Calculated properties

At the HISS level, a Cd dopant on a Zr site (CdZr) in m-ZrO₂ (net spin 0 μB at charge 0 and 1 μB at charge -1) (remark: one charge is never the lowest (negative U); this method missed its lab check) shows a (0/−) CTL above the VBM of 2.21 eV and a (0/−) CTL below the CBM of 3.93 eV.

At the PBEsol on HSE06 geometries level, a defect pair of a Be dopant on a Ga site and a Si dopant on a Ga site (BeGa–SiGa) in β-Ga₂O₃ (charge +1, spin 1/2, on the Ga site with 4 O at a mean 1.84 Å and the Ga site with 4 O at a mean 1.84 Å, about Cs symmetry, nucleus: Ga with 6 O at 1.90 to 2.06 Å, 2.06 Å from the atom with the most spin, mean of 2 alike) (remark: the isotropic part lacks core polarization) shows a ⁶⁹Ga isotropic hyperfine coupling of -61.3 MHz and an axial hyperfine coupling constant b of ⁶⁹Ga (with A∥ = a + 2b) of -0.83 MHz.

According to r2SCAN, antipolar orthorhombic (Pbca) Hf0.5Zr0.5O2 with Ce on 12.5% of the cation sites (clamped to the polar phase's (111) plane at -2% biaxial strain, in its own lowest orientation, one quasi-random Hf14Zr14Ce4O64 cell) (remark: not checked against measurements) has a film energy relative to the polar orthorhombic phase (Pca2_1) film of -8.1 meV per formula unit.

According to HSE06//r²SCAN+rVV10, the removal of one surface atom as AlF3(g) on AlN(0001), with three F for every four top Al atoms, after replacing 6.0 N per nm² by 3 F each (1.00 nm² cell) (remark: not checked against measurements; a rebuilt layer, which a real surface needn't reach; an upper bound; the polar slab has an unscreened field) has a removal energy at the easiest site found, with any ligands taken from the surface of 2.43 eV.

According to r2SCAN, an In atom (bonded to 5 O; 2.83 Å from the defect) at interstitial H (charge +1; as a hydroxyl; nearest metals Zn at 2.4 Å, In at 2.6 Å, Zn at 2.7 Å, In at 2.7 Å and In at 2.8 Å) in a-InZnO (In:Zn = 5:1) (remark: not checked against measurements; a learned potential made the glass; without the cell's charged background, about 0.2 eV higher per unit of positive charge; with the core hole its sign may differ) has an initial-state ΔBE(In 1s) vs. the In mean in the defect-free film of 0.44 eV and an initial-state ΔBE(In 1s) vs. the same atom without the defect of 0.03 eV.

According to r²SCAN+rVV10, a single Ti adatom on graphene under 1.5% of biaxial tension (remark: this method missed its lab check on metal adatoms) has an E_ads (vs. isolated atom, negative = bound) of -1.631 eV.

At the rev-vdW-DF2 level, the reaction Ni(tmeda)Cl2* + SiCl3* → Ni(tmeda)Cl* + SiCl4* on Ni/Si-terminated NiSi(010) (axes b < a < c) (tmeda: tetramethylethylenediamine) (remark: this method puts whole depositions too far uphill) shows a ΔE of reaction with adsorbates at infinite separation of 0.55 eV.

At the r2SCAN level, Hf-site Ge near the a-HfO₂/a-SiO₂ interface (0.1 Å into the amorphous HfO2 from interface 2, at a site bonded to 7 O) (remark: one site in one model; a metastable level in HSE06; includes a wider rearrangement of the stack; not converged with the cell's size; the same calculation in HSE06 missed its lab check) shows a (-1/-2) charge transition level above the a-HfO₂ VBM of 1.85 eV.

According to HSE06, S on Si's site with added H near the interface of pseudomorphic Si0.75Ge0.25 on Si(001) (3.4 Å into the Si from interface 1) (remark: one site in one model; this method missed its lab check) has an E_t − E_v (+1/0), Si₀.₇₅Ge₀.₂₅ of 0.77 eV.

At the r2SCAN level, an O atom (bonded to 2 Ga and 1 Zn; 2.85 Å from the defect) at interstitial H (charge +1; as a hydroxyl; nearest metals Zn at 2.4 Å, Ga at 2.7 Å, Zn at 2.8 Å, Ga at 2.8 Å and Zn at 2.9 Å) in amorphous InGaZnO4 of low density (5.53 g/cm³) (remark: not checked against measurements; a learned potential made the glass; without the cell's charged background, about 0.2 eV higher per unit of positive charge; with the core hole its sign may differ) shows an initial-state ΔBE(O 1s) vs. the O mean in the defect-free film of 0.39 eV and an initial-state ΔBE(O 1s) vs. the same atom without the defect of 0.08 eV.

According to RPBE//r²SCAN+rVV10, the reaction H* + H* → H2(g) (recombinative desorption) at two bonded surface atoms (Ga-H and As-H) on (110)-oriented GaAs with an otherwise clean surface and −1.5% in-plane biaxial strain (1.31 nm² cell) (remark: r2SCAN+rVV10 missed its lab check on barriers; a higher saddle may lie on the way) has an energy barrier of 1.24 eV and a reverse activation barrier measured from the adsorbed final state of 1.37 eV.

According to r²SCAN ΔSCF, a defect pair of a Cl dopant on an O site and a Mg dopant on an Al site (ClO–MgAl) in corundum (Al₂O₃) (charge 0, atom: Cl with 3 Al at 2.12 to 2.24 Å, 1 Mg at 2.29 Å and 5 O at 2.70 to 2.71 Å, part of the defect) (remark: such values missed their lab check, which had only other elements) has a Cl 2p BE shift referenced to the chlorine-on-oxygen defect with charge +1 of -0.67 eV, an initial-state Cl 2p binding-energy shift with respect to the Cl_O defect with charge +1 of -0.74 eV and a final-state relaxation contribution to the Cl 2p BE shift (reference: Cl on the O sublattice at charge +1) of 0.07 eV.